H-covered Si(001)-2×1, strained by −1.5% in its plane, neutral Bi atom on Si's site, 2.29 nm² cell by r²SCAN+rVV10 (remark: the dopant has lost some of that site's bonds) => avg. Bi-host bond length (top atomic layer) 2.67 Å
clean GaAs(111)B-2×2, neutral Bi atom on As's site, 1.66 nm² cell by r²SCAN+rVV10 => mean length of the Bi atom's bonds to the host (in an adatom's place) 2.74 Å, mean length of the Bi atom's bonds to the host (in the top atomic layer (a site that bears an adatom)) 2.70 Å, average Bi–host bond length at a threefold site of the top atomic layer 2.68 Å, bond length averaged over all bonds from a third-atomic-layer Bi atom to the host lattice 2.66 Å, average bismuth–host bond distance in the fifth atomic layer 2.65 Å